Simulation summary

Compound & Space group & System & observed & Method & Remark & Result \\
\hline
orthorhombic As1 B1 In1 Sb1 & Pmm2, orthorhombic & - & - & PET-OMat-S (machine-learned potential) & doubtful: it relaxed to a cell whose proportions differ from the given one's by over 8% & V/N 23.3 Å³ per atom \\
monoclinic Mo1 Si6 W2 & C2/m, monoclinic & uniaxially strained by +1.2% along [001] & - & SevenNet-l3i5 (machine-learned potential) & - & strain energy per atom 0.734 meV per atom; σ$_{uniaxial}$ (tensile > 0) 1.451 GPa \\
rhombohedral Co3 Ni2 Pd2 & R3m, rhombohedral & - & - & EAM (force field) & - & minimum optical phonon frequency ω$_{min}$ at the Γ point (imaginary modes negative) 47.66 1/cm \\
bcc ruthenium & - & - & Ru (hcp, P63/mmc): density 12.36 g/cm³ (293 K, X-ray diffraction) & GGA-PBEsol & - & density 12.23 g/cm3; nearest-neighbor distance averaged over all atoms 2.612 Å; a 3.017 Å; avg. NN distance at the Ru site (8 neighbors) 2.612 Å \\